At the PBE level, GeHf5N8 (space group I-4) (-2.25% biaxial strain in the (001) plane) (remark: doubtful) shows a hole effective mass (harmonic mean over directions) of 1.532 m0.
According to r²SCAN, TaNbSSe3 (space group P3m1) (+3% biaxial strain in the (0001) plane) (remark: doubtful) has a density of states N(E) averaged over approximately EF ± 0.4 eV of 0.682 states/eV per atom.
At the PBEsol level, Nb3Ti2Ge3 (space group P63/mcm) shows a crystal density of 7.739 g cm⁻³, an average nearest-neighbor distance of 2.614 Å, a unit-cell edge length a of 7.564 Å, a lattice constant c of 5.130 Å and an average of the 15 shortest interatomic distances from the Nb site of 3.023 Å.
At the PBE level, NbWMoSi6 (space group Fmm2) (-2.4% biaxial strain in the (001) plane) shows a density of states N(E) averaged over approximately EF ± 0.2 eV of 0.276 states/eV per atom, a ΔE vs. the undeformed cell of 28.75 meV atom⁻¹ and a direction-averaged in-plane stress σip (positive for tension) of -14.31 GPa.
According to PBEsol, a sheet of Hf3TiSe8 (+1% uniaxial strain in its plane, at right angles to a shortest lattice vector) has a VBM depth below vacuum of 5.49 eV.
According to HSE06, NaLaPI (space group P4/mmm) (on the lattice of NaLaAsI) has a theoretical band gap of 0.83 eV.
According to PET-MAD-S 1.6 (machine-learned potential), MgAg2GeTe4 (space group I-4) has a K0 of 42 GPa.
At the PBE+D3(BJ) level, TiSn2S5Se (space group P3m1) shows a formation enthalpy of -0.76 eV atom⁻¹.
According to r²SCAN, TiW3 (space group C2/m) (+2% uniaxial strain along [010]) has an atomic volume of 16.0 Å³ per atom.
At the PBE level, Ba3SnTi2O9 (space group P4/mmm) (at 8 GPa) shows an electron band mass of 0.64 m0.
At the GLLB-SC level, a nanosheet of CdI2 shows a theoretical band gap of 3.89 eV.
According to PBE, a sheet of MoW3Se6Te2 (+2% uniaxial strain in its plane, at right angles to a shortest lattice vector, other dimensions held) (remark: doubtful) has an electron affinity χ of 3.46 eV.
At the PET-OMat-S (machine-learned potential) level, Zn2PCl (space group P3m1) shows a formation enthalpy of -0.54 eV atom⁻¹.
According to PBE, a nanosheet of YCl3 (+0.75% biaxial strain in its plane) has a softest optical mode frequency at q = 0 (negative if unstable) of 51.88 cm^-1.
At the PBE+D3(BJ) level, W2MoReS8 (space group P3m1) (-2.4% biaxial strain in the (0001) plane) shows an atomic volume of 16.6 Å³ per atom.
According to EAM (force field), delta-Pd2Al3 has an atomic volume of 17.7 Å³ per atom.
At the MACE-MPA-0 (machine-learned potential) level, HgSn2ZnSe4 (space group P4/nmm) (remark: doubtful: it includes the strain energy of another functional's geometry) shows a formation enthalpy of -0.16 eV atom⁻¹.
According to PBE+D3(BJ), Bi4O4Cl3Br (space group Amm2) (+1.5% biaxial strain in the (001) plane) (remark: doubtful) has a hole effective mass (harmonic mean over directions) of 4.410 m0.
According to PBE, HfPd5 (space group F-43m) (on the lattice of HfNi5) has an average nearest-neighbor distance of 2.492 Å and an average distance from the Pd site to its first coordination shell of 2.535 Å.
At the LDA level, CrTaS4 (space group P-6m2) (+3% biaxial strain in the (0001) plane) shows a density of states N(E) averaged over approximately EF ± 0.2 eV of 0.542 states/eV per atom.
At the PBE+D3(BJ) level, Zr4Se3S5 (space group Cm) shows a hole effective mass (harmonic mean over directions) of 0.545 m0.
At the PBE level, In6AlGaS8 (space group Amm2) shows an electron band mass of 0.53 m0.
According to HSE06@PBE, alpha-quartz-type CO2 has a theoretical direct band gap of 8.652 eV.
According to PET-OMAD-S+D3(BJ) (machine-learned potential), Ga2Al2Se3S (space group P3m1) (at 3 GPa) has an atomic volume of 21.0 Å³ per atom.
According to rSCAN, Sc4AlN5 (space group I4/mmm) has an electron band mass of 0.25 m0.
At the GFN1-xTB (tight binding) level, ordered Ge0.6Si0.4 (space group R3m) shows a theoretical band gap of 0.23 eV. In experiments on Ge0.6Si0.4 (alloy, amorphous), the optical gap is 1.53 eV (film, hydrogenated (about 10 at.% H), E04 gap (absorption 10^4 cm-1), photothermal deflection spectroscopy).
At the PBE level, Al4NPSb2 (space group R3m) shows a density of states N(E) averaged over approximately EF ± 0.2 eV of 0.127 states/eV per atom.
At the HSEsol level, a sheet of Ta4SeS shows a theoretical band gap of 0.00 eV.
According to PBEsol, MnFe2Pd3Ni6 (space group Pmm2) (+0.8% biaxial strain in the (001) plane) has a density of states N(E) averaged over approximately EF ± 0.4 eV of 0.809 states/eV per atom, a spin polarisation of the electronic states near the Fermi level of -41.69 %, a maximum local spin moment of 3.439 μ_B, a ΔE vs. the undeformed cell of 1.220 meV atom⁻¹ and a direction-averaged in-plane stress σip (positive for tension) of 2.026 GPa.
At the PET-MAD-S 1.6 (machine-learned potential) level, ordered CsI0.5Br0.5 (space group P4/mmm) shows an atomic volume of 44.6 Å³ per atom.
At the MACE-MPA-0 (machine-learned potential) level, MnPtAgGe (space group F-43m) shows an atomic volume of 16.1 Å³ per atom.
At the PET-OMat-S (machine-learned potential) level, GeSi2 (space group Cm) (+0.75% uniaxial strain along [001]) shows an atomic volume of 21.5 Å³ per atom.